Q: What does PET-OMat-S (machine-learned potential) give for HgZn2CdSSe3 (space group Cm) (-0.75% biaxial strain in the (001) plane)?
A: The volume is 25.6 Å³/atom.

Q: What does MACE-MPA-0 (machine-learned potential) give for PdAgSn4 (space group P4/mmm)?
A: The elastic constant C44 is 14.17 GPa, the Poisson's ratio (Hill average) is 0.373, the longitudinal speed of sound in a polycrystal is 3.356 km/s, the transverse speed of sound in a polycrystal is 1.512 km/s and the elastic Debye temperature is 173.4 K.

Q: What does PET-OMat-S (machine-learned potential) give for TaMo5 (space group Cmmm) (at 10 GPa)?
A: The volume is 15.5 Å³/atom.

Task: estimate the DFT (PBEsol) result for TaNbPt3 (space group Cmcm).
Answer: volume 15.7 Å³/atom

Q: What does SevenNet-0 (machine-learned potential) give for Ba2HgS2Br2 (space group C2/m)?
A: The formation energy is -1.66 eV/atom.

Task: estimate the DFT (PBEsol) result for NaBaLaI6 (space group P3).
Answer: shear modulus (Hill average) 11.19 GPa, Young's modulus (Hill average) 29.25 GPa, elastic constant C11 37.59 GPa, elastic constant C12 16.73 GPa and elastic constant C13 21.54 GPa

Q: What does HSE06+BSE give for ZnB2SiO6 (space group R-3)?
A: The binding energy of the lowest direct exciton is 0.677 eV, the energy of the lowest bright exciton is 6.656 eV and the refractive index at 589 nm with excitons is 1.869.

Q: What does r2SCAN meta-GGA give for In4Bi3Sb (space group P-43m)?
A: The shear modulus (Hill average) is 17.67 GPa, the Young's modulus (Hill average) is 45.87 GPa, the highest zone-centre vibration of the computed cell is 159.3 cm⁻¹, the energy of mixing from InSb and InBi in the F-43m structure is 3.524 meV/atom, the Poisson's ratio (Hill average) is 0.298 and the longitudinal speed of sound in a polycrystal is 3.038 km/s.

Q: What does SOGGA give for KAgMgSeS (space group P-1)?
A: The volume is 25.3 Å³/atom.

Q: What does HSE06 hybrid DFT give for Hf6PtAl2 (space group P-62m) (remark: without LO-TO splitting)?
A: The highest zone-center phonon is 316 cm-1.

Q: What does r2SCAN+SOC give for HfV5Sn2 (space group P-4m2) (remark: doubtful: it includes the strain energy of another functional's geometry)?
A: The formation energy is -0.05 eV/atom.

Task: estimate the r2SCAN+D3(BJ) result for ordered Hf0.75Ti0.25O2 (space group C2/m).
Answer: lowest optical phonon at the zone centre (negative if imaginary) 73.49 cm⁻¹, mean electronic relative permittivity 4.959 and long-wavelength refractive index (mean over directions) 2.227

Task: estimate the r2SCAN+D3(BJ) result for TiMo2Se6 (space group P3m1) (-0.5% biaxial strain in the (0001) plane).
Answer: volume 20.7 Å³/atom

Q: What does DFT (PBEsol) give for CaPdO3 (space group Cmcm)?
A: The elastic Debye temperature is 542.3 K.

Task: estimate the DFT (PBEsol) result for Tl3IBr2 (space group Immm).
Answer: formation energy -0.83 eV/atom

Task: estimate the rev-vdW-DF2 result for PdO2 (space group P63mc) (+1.5% biaxial strain in the (0001) plane).
Answer: volume 11.7 Å³/atom